DFT results

At the GGA-PBE level, HfZrSO3 (Amm2) (remark: doubtful: the cell and its end members may not have kept one structure) shows an alloy formation enthalpy from the Cmmm parent compounds HfZrO4 and HfZrS4 of 88.09 meV atom⁻¹. At the GGA-PBEsol level, orthorhombic PZT 50/50 (Amm2) (remark: without LO-TO splitting) shows a highest Γ-point phonon frequency of 788 cm^-1. According to MACE-MPA-0+D3(BJ) (machine-learned potential), orthorhombic In5P2As2Sb (100) (Imm2) (6.6 Å thick film) has a surface energy γ of 0.67 J m⁻². According to PBE0@PBE, monoclinic SnHfO4 (010) (P2_1/m) (5.2 Å thick film) has a calculated direct band gap of 3.940 eV. At the PBE+D3 level, trigonal GaInAsSb (11-20) (P3m1) (4.3 Å thick film) shows a calculated band gap of 1.42 eV. At the GGA-PBE level, the (110) surface of GeCo (Pm-3m) (4.1 Å film) shows a D(E) averaged from about 0.2 eV below to about 0.2 eV above E_F of 0.998 states/eV per atom, a DOS spin polarization near E_F of -45.41 % and a maximum local spin moment of 0.674 μB. According to r²SCAN, monoclinic W2SeTe3 (Pm) has a D(E) averaged from about 0.4 eV below to about 0.4 eV above E_F of 0.223 states/eV per atom. At the PET-OMat-S (machine-learned potential) level, monoclinic CoRuSi2 (P2_1) (remark: without LO-TO splitting) shows a highest Γ-point phonon frequency of 443 cm^-1. In the lab, SiO2 (amorphous) shows an electron affinity of 0.9 eV (298 K). According to LDA, a (0001) slab of low quartz (silicon dioxide) (9.1 Å thick film) has an electron affinity χ of 4.87 eV. At the GGA-PBE level, hexagonal rubidium arsenide (0001) (16.3 Å thick film) (remark: doubtful) shows a D(E) averaged from about 0.2 eV below to about 0.2 eV above E_F of 0.148 states/eV per atom. According to LAK, trigonal GaInP2 (11-20) (P3m1) (8.0 Å thick film) (remark: doubtful: it includes the strain energy of another functional's geometry) has a surface energy γ of 0.65 J m⁻². At the SevenNet-0 (machine-learned potential) level, tetragonal CoFe3Mn4V4Ti4 (I4mm) shows a bulk modulus K of 201 GPa.